Computed values

ordered Ta₁.₅Nb₂.₅Au (Amm2, no. 38) | PET-MAD-S 1.6 (machine-learned potential) (remark: without LO-TO splitting) | maximum zone-center phonon frequency (no LO-TO splitting) 204 cm⁻¹